Calculated properties

Crystal  Case  Functional  Remark  Result
amorphous SiO2 with 4.1 OH/nm²  reaction Ru(tmm)(CO)3 → Ru(tmm)(CO)2* + CO (Ru(tmm)(CO)3 = tricarbonyl(trimethylenemethane)ruthenium) at a full inhibitor layer of (dimethylamino)trimethylsilane (bound by SiMe3(NMe2) + H* → SiC3H9* + C2H7N; 2.8 per nm²), less one molecule per cell,, 1.45 nm² cell, gas at 10 Pa  transition-state theory on r2SCAN+rVV10  not checked against measurements; one patch of a glass that a learned potential made; the slab has a lower form; with estimated vibrations  Arrhenius activation energy of the reaction from the adsorbed state (250 °C) 1.88 eV; log10 of the prefactor of the reaction from the adsorbed state in s⁻¹ (250 °C) 11.9; log10 of the rate constant of the reaction from the adsorbed state in s⁻¹ (250 °C) -6.2; log10 of the reverse rate constant in s⁻¹ (250 °C) 8.7; Arrhenius activation energy of desorption of the gaseous product (250 °C) 0.24 eV; log10 of the prefactor of desorption of the gaseous product in s⁻¹ (250 °C) 15.1
amorphous MoO3 with 4.1 OH/nm² (model of the native oxide on Mo)  reaction O-H* + Hf(NMe2)4 → O-Hf(NMe2)3* + HNMe2 (Hf(NMe2)4 = tetrakis(dimethylamido)hafnium) at a full inhibitor layer of acetic acid (bound by AcOH + OH* → C2H3O2* + H2O; 4.1 per nm²), less one molecule per cell,, 1.46 nm² cell, gas at 10 Pa  transition-state theory on rev-vdW-DF2//r2SCAN+rVV10  not checked against measurements; a structure isn't fully relaxed; from a constrained structure, not a true saddle; its electronic state is in doubt; one patch of a glass that a learned potential made; the reference layer relaxed to a lower form; the true top may be higher; with estimated vibrations  Arrhenius activation energy of the reaction from the adsorbed state (250 °C) 0.19 eV; log10 of the rate constant of the reaction from the adsorbed state in s⁻¹ (250 °C) 11.3; log10 of the reverse rate constant in s⁻¹ (250 °C) 3.3
hydroxylated monoclinic ZrO2 (-111) surface with a bridging OH density of 4.5 nm⁻²  reaction O-H* + Hf(NMe2)4 → O-Hf(NMe2)3* + HNMe2 (Hf(NMe2)4 = tetrakis(dimethylamido)hafnium) at a full inhibitor layer of trimethoxy(propyl)silane (bound by Si(nPr)(OMe)3 + H* → SiC5H13O2* + CH4O; 2.3 per nm²), less one molecule per cell,, 1.33 nm² cell, gas at 10 Pa  transition-state theory on HSE06-D3(BJ)//r2SCAN+rVV10  not checked against measurements; with estimated vibrations  Arrhenius activation energy of the reaction from the adsorbed state (250 °C) 0.24 eV; log10 of the rate constant of the reaction from the adsorbed state in s⁻¹ (250 °C) 10.8; log10 of the reverse rate constant in s⁻¹ (250 °C) 6.2; log10 of the reaction probability per collision (250 °C) 0.0
amorphous Si2N2O slab bearing NH2 (1.7 nm⁻²), OH (3.4 nm⁻²) and NH (3.4 nm⁻²)  reaction O-H* + SiMe3(NMe2) → O-SiMe3* + HNMe2 (SiMe3(NMe2) = (dimethylamino)trimethylsilane), 1.18 nm² cell, gas at 10 Pa  transition-state theory on ωB97M-V//r2SCAN+rVV10  r2SCAN+rVV10 missed its lab check on sticking probabilities; its edge-sharing tetrahedra may be unusually reactive; one patch of a glass that a learned potential made; the slab has a lower form  Arrhenius activation energy of the reaction from the adsorbed state (250 °C) 0.57 eV; log10 of the rate constant of the reaction from the adsorbed state in s⁻¹ (250 °C) 5.9; log10 of the reverse rate constant in s⁻¹ (250 °C) -0.3; log10 of the reaction probability per collision (250 °C) -5.2